crystal	system	functional	remark	deuterium kinetic isotope effect (k<sub>H</sub>/k<sub>D</sub>) for the backward reaction at 125 °C	deuterium kinetic isotope effect (k<sub>H</sub>/k<sub>D</sub>) for the backward reaction at 400 °C
N DB with two Si back bonds near the Si<sub>3</sub>N<sub>4</sub>/Al<sub>0.25</sub>Ga<sub>0.75</sub>N interfaces on the polar faces	4.8 Å into the amorphous Si3N4 from interface 2, the N face, (000-1), of Al0.25Ga0.75N against Si3N4, total charge 0, reaction: N• + H2 → N-H + H	r²SCAN + harmonic transition-state theory	one path at one site in one model; only H's modes are counted; no tunnelling; not checked against measurements	2.0	1.7
N DB with two Si back bonds near the Si<sub>3</sub>N<sub>4</sub>/GaN interfaces on the polar faces	2.4 Å into the amorphous Si3N4 from interface 2, the N face, (000-1), of GaN against Si3N4, total charge 0, reaction: N-H + H′2 → N-H′ + HH′	r²SCAN + harmonic transition-state theory	one path at one site in one model; an end point may not be fully relaxed; more than one step, with one saddle converged; only H's modes are counted; no tunnelling; not checked against measurements	2.1	2.0